First-principles data

At the ωB97X-D3(BJ) level, the protonolysis reaction In(CH3)3(g) + CH3OH(g) → In(CH3O)(CH3)2(g) + CH4(g) shows a singlet TS entropy relative to isolated reactants (T = 298 K, p = 1 bar) of -165.4 J/(mol K) and a ZPE(TS) − ΣZPE(isolated reactants) for the singlet path of -5.0 kJ mol⁻¹.
According to ωB97M-V//ωB97X-D3(BJ), the gas-phase dissociative ionization e⁻ + SnMe → Sn⁺ + CH3 + 2 e⁻ (remark: not checked against measurements) has a 0 K thermochemical threshold energy of 9.30 eV.
At the HSE06 (partly with r2SCAN force constants) + T-matrix and Boltzmann transport level, Zn on C's site in 3C-SiC [F-43m] (charge +4, Zn relaxed off the site, like an interstitial beside a vacancy, no free-carrier scattering, 1e20 defects/cm³) (remark: the same calculation in r2SCAN missed its lab check on dopants that give free carriers; the defect's scattering is probably a little low; may not be converged in the phonon mesh; from a small supercell, whose images affect the defect strongly) shows a lattice thermal conductivity at 300 K with defect scattering from force-constant changes only of 211 W m⁻¹ K⁻¹.
At the LAK + defect scattering theory level, interstitial O in AuAl2 [Fm-3m] (remark: not checked against measurements; spin-orbit coupling would change it) shows a residual resistivity per atomic percent in the dilute limit of 12.1 μΩ cm per at.%.
At the r2SCAN+rVV10 level, the etch step (*Si)2(*SiH)GeH + F2(g) → (*Si)2GeHF + *SiHF (F2 breaking the Ge-Si dimer bond; Ge in place of the reacting Si atom) on Si(100) 2×1 with both atoms of every dimer bearing one H (1.18 nm² surface cell) shows a length of the newly formed Ge-F bond in the product of 1.77 Å and a length of the newly formed Si-F bond in the product of 1.60 Å.
At the PBEsol ΔSCF on r2SCAN+rVV10 geometries level, a C atom (in C5HF6O2; bonded to 3 F and C; C-F 1.34 to 1.35 Å, C-C 1.55 Å) of reacted hexafluoroacetylacetone (enol) (split into C5HF6O2 (on Hf) and H (on O)) on bare monoclinic HfO2(-111) (coverage 0.76 per nm²) (remark: its lab check passed, but had no case like this; other products may be lower) shows a C 1s BE (vs. E_vac of the adsorbate-free surface, one-point calibration to experiment) of 297.50 eV.
According to DFT (PBEsol), wurtzite AlN with Nd on 16.7% of the cation sites (stress-free, one quasi-random Al40Nd8N48 cell, lowest unconstrained path found for polarization reversal in 48 formula units) (remark: not checked against measurements; the saddle is unconfirmed) has a barrier height for polarization switching of 69.2 meV per formula unit.
According to ωB97M(2) with measured sublimation enthalpies, the reaction MoI4(gas) + 4/3 NH3(gas) ⟶ Mo(solid) + 2/3 N2(gas) + 4 HI(gas) (remark: the same calculation in ωB97M-V missed its lab check) has a reaction enthalpy at 298 K of 1.05 eV.